Simulation summary

r2SCAN+rVV10+SOC run on intermetallic BaCuAg (Amm2) (remark: doubtful: it includes the strain energy of another functional's geometry) finished: ΔE_mix vs. P6/mmm BaAg2 and P6/mmm BaCu2 = 16.58 meV/atom